First-principles data

Q: What does HISS give for H_O in a-InGaZnO4 (cooling rate 270 K/ps) (site-averaged, Fermi level at the conduction band minimum (n-type limit), ½O2 and ½H2 references) (remark: a learned potential made the glass; not checked against measurements)?
A: The ΔE_f (charge +1) is 3.76 eV.

Task: estimate the optB88-vdW//rev-vdW-DF2 result for adsorbed SiClF on Si-terminated C54-TiSi2(111) (remark: the same calculation in rev-vdW-DF2 missed its lab check).
Answer: E_form using HF, SiH4, HCl and H2 gases as references -2.47 eV

Task: estimate the rev-vdW-DF2 result for atomic H adsorbed on Si-terminated tetragonal MoSi2(112) precovered with 3.2 CH per nm² (lateral cell area: 1.24 nm²) (remark: this method missed its lab check on clean surfaces).
Answer: formation energy E_f with respect to gaseous H2 -0.69 eV and shift in adsorption energy vs. the clean surface (positive if weaker) -0.16 eV

Task: estimate the optB88-vdW//rev-vdW-DF2 result for CHCHCHCC adsorbed on Si-terminated CoSi2(111) with 16.1 × 10¹⁴ atoms/cm² of predeposited Si (lateral cell area: 1.12 nm²) (remark: the same calculation in rev-vdW-DF2 missed its lab check on clean surfaces).
Answer: reaction energy of formation from gaseous CH4 and gaseous H2 7.31 eV and shift in adsorption energy vs. the clean surface (positive if weaker) 0.58 eV

Task: estimate the HISS result for O-site N in amorphous Ga-Zn mixed oxide ([Ga]:[Zn] = 2:1) (for E_F at the conduction band minimum and ½N2 and ½O2 reservoirs, at the oxygen site formerly bound to gallium at 1.87, 1.90 and 1.94 Å) (remark: a learned potential made the glass; not checked against measurements, and a related check on crystals missed; one site in one model).
Answer: ΔE_f (charge +1) 7.02 eV and ΔE_f (charge -1) 2.55 eV

Task: estimate the HSE06 (relaxed in HSE06) result for one added water molecule (whole or as two hydroxyls) in amorphous In-Zn oxide (In:Zn = 1:5) (at a site beside a void where it rests at charge 0 as two hydroxyls, with O bonded to Zn at 2.05 Å, Zn at 2.06 Å, Zn at 2.21 Å, and O bonded to Zn at 1.95 Å, Zn at 2.01 Å, Zn at 2.05 Å, Fermi level at the conduction band minimum, against water vapour) (remark: a learned potential made the glass; not checked against measurements, and a related check on crystals missed; without dispersion; one site in one model; includes a lasting rearrangement of the glass).
Answer: ΔE_f (charge 0) -0.02 eV

Task: estimate the rev-vdW-DF2 result for CC(CF3)O adsorbed on Ru(0001) (remark: this method missed its lab check).
Answer: E_form using CH4, H2O, HF and H2 gases as references 4.68 eV

Q: What does RPBE//rev-vdW-DF2 give for MoO2(HBr)(NH)Br adsorbed on Mo/N-terminated β-Mo2N(001) (remark: the same calculation in rev-vdW-DF2 missed its lab check; some starts fell apart, so it may be short-lived)?
A: The formation energy relative to Mo(s), HBr(g), NH3(g), H2O(g) and H2(g) is -3.02 eV.

Task: estimate the optB88-vdW//rev-vdW-DF2 result for atomic P adsorbed on Ni-terminated δ-Ni2Si(100) (axes b < a < c) (remark: the same calculation in rev-vdW-DF2 missed its lab check; the surface itself rearranges).
Answer: reaction energy of formation from gaseous PH3 and gaseous H2 -1.28 eV

Q: What does optB88-vdW//rev-vdW-DF2 give for adsorbed CH2OH on Al-terminated Al3Ta(110) (remark: the same calculation in rev-vdW-DF2 missed its lab check)?
A: The reaction energy to form it from the gases CH4, H2O and H2 is 0.67 eV.

Task: estimate the DFT-r2SCAN result for an O vacancy near the interface of HfO2 on SiO2 on Si(001) (2.2 Å into the amorphous SiO2 from interface 4, the lower (001) face of Si against SiO2, at a site bonded to 2 Si, Fermi level at the VBM of Si, against O2 molecules) (remark: one site in one model; not checked against measurements).
Answer: ΔE_f, charge state +1 5.94 eV and ΔE_f, charge state 0 5.33 eV

Task: estimate the DFT-HSE06 result for H_i near the interfaces of the ZrO2/SiO2/Si(001) stack (1.0 Å into the Si from interface 1, the upper (001) face of Si against SiO2, bonded to 2 Si at charge +1, bonded to 1 Zr at charge -1, Fermi level at the VBM of Si, against H2 molecules) (remark: one site in one model; a lower state of another sort isn't counted; not checked against measurements).
Answer: ΔE_f, charge state 0 1.61 eV